Computed values

1. 1T-NbTe2 in P-3m1, Zr substituting for Nb, 1 in 9: OFR2 (remark: doubtful: it includes the strain energy of another functional's geometry) substitution energy -1.36 eV
2. Ga4BAs3Sb2 in Cm, Ge substituting for Sb (next to 2 B and 2 Ga), 1 in 10: r2SCAN meta-GGA lattice constant a 13.30 Å, lattice constant b 3.955 Å, lattice constant c 9.828 Å, mean distance from the doped site to its 4 nearest neighbours 2.328 Å, change in volume per atom -1.103 %
3. Mg1 Pb2 S2 Se1 in #156, neutral S vacancy (next to 3 Mg and 3 Pb), supercell of 24 atoms: HSE06 hybrid DFT mean outward shift of the defect site's first shell of neighbours 0.045 Å, largest shift of a host atom 0.290 Å
4. gallium aluminum phosphide GaAlP₂ in #156, B at the Al position (site 3 of 4), 1 out of 16: DFT-LDA (remark: doubtful: it includes the strain energy of another functional's geometry) substitution energy 1.83 eV
5. 1T-TaS2 in P-3m1, I substituting for S, 12.5% I: HSE06 hybrid DFT density of states within about 0.4 eV of the Fermi level 0.429 states/eV per atom
6. Ca3CoMnO6 in R-3c: PBEsol+U largest spin moment on one atom 2.555 μB
7. scandium aluminum germanide Sc₂Al₃Ge₂ in #12, (100) surface, 9.6 Å thick layer: DFT (PBEsol) density of states within about 0.2 eV of the Fermi level 0.568 states/eV per atom
8. Cu2 Hg1 S2 Se2 Si1 in #42: rMS-RPBEl (remark: doubtful: it includes the strain energy of another functional's geometry) formation energy -0.23 eV/atom
9. Ge6 Sb1 Sc9 in #1, dopant pair: middle: PET-OMat-S (machine-learned potential) interaction energy of the pair (negative for attraction) -0.574 eV
10. magnesium palladium arsenide MgPd₂As, (001)-oriented slab, thickness t ≈ 8 Å (ordered-cell indices), In substitution at the outermost Mg sites: DFT (PBEsol) density of states within about 0.2 eV of the Fermi level 0.466 states/eV per atom
11. potassium palladium fluoride K₂PdF₆ in #164, neutral Pd interstitial, 27-atom supercell, referenced to the pure elements: r2SCAN+rVV10 formation energy 2.27 eV
12. zinc arsenide ZnAs₂ in #14, Sb at the Zn position (site 2 of 2), 1 out of 8: r2SCAN meta-GGA lattice constant a 9.519 Å, lattice constant b 7.752 Å, lattice constant c 8.117 Å, mean distance from the doped site to its 4 nearest neighbours 2.783 Å, change in volume per atom 3.387 %
13. F1 O3 Se1 Y1 in #11: HSE06 hybrid DFT formation energy -2.54 eV/atom
14. Pt4 S3 Se5, nanosheet: TASK (remark: doubtful) electron affinity 4.04 eV
15. PtCu in I41/amd: HSE06 hybrid DFT density of states within about 0.4 eV of the Fermi level 0.463 states/eV per atom
16. V-Co compound V₅Co in #65, (010) surface, 6.1 Å thick layer: HISS work function 4.96 eV
17. Sc-Au-Cu compound Sc₅AuCu₄ in #123: SCAN+rVV10 computed band gap 0.00 eV
18. Ge1 O6 Ti2 in #15, Ga at the Ge position, 1 out of 4: mBEEF net spin moment of the cell 1 μB, largest spin moment on one atom 0.182 μB
19. Hf-Zr-Fe-Bi compound Hf₃Zr₃FeBi₂ in #157, Na at the Zr position, 1 out of 9: HSE06 hybrid DFT density of states within about 0.4 eV of the Fermi level 0.474 states/eV per atom
20. SrZrO3 in C2/c: optB88-vdW (remark: doubtful: it includes the strain energy of another functional's geometry) formation energy -3.61 eV/atom [observed: SrZrO3 (Pnma): formation enthalpy -1767.3 kJ/mol, or -3.6634 eV/atom (298 K)]
21. NiGaAlO4 in Imma: DSH (remark: not the ground state) computed widest gap near the Fermi level 5.169 eV, computed gap between filled and empty levels 5.169 eV, largest spin moment on one atom 1.785 μB
22. Ga1 H1 Rb1 Sb1 in #156, neutral Ne interstitial, supercell of 36 atoms: MS0 computed widest gap near the Fermi level 0.854 eV, computed gap between filled and empty levels 0.854 eV
23. Al1 B2 Ga1 P4 in #8: r2SCAN+D3(BJ)-ATM electron effective mass 0.37 m_e
24. RbCdIrCl6 in P312, (11-20) surface, 9.8 Å film: r2SCAN meta-GGA electron affinity 5.24 eV